DFT results

Formula	Case	Method	Remark	Ruthenium 3d5/2 electron binding energy below the Fermi level after calibration against a single experimental peak [eV]	E<sub>B</sub>(Ru 3d5/2) − E<sub>B</sub>(substrate Ru 3d5/2) [eV]
(2×2)-O/Ru(0001) (0.25 ML, hcp hollow)	surface Ru atom (bonded to 9 Ru, and to Cl of the adsorbate; 1.2 Å below the adsorbate-free surface's top heavy atom; one of 3 alike) beside reacted MoOCl4 (split into Cl3MoO (on O and Ru) and Cl (on Ru)), θ = 0.99 nm⁻²	PBEsol ΔSCF on r2SCAN+rVV10 geometries	its lab check passed, but had no case like this; other products may be lower	279.73	-0.26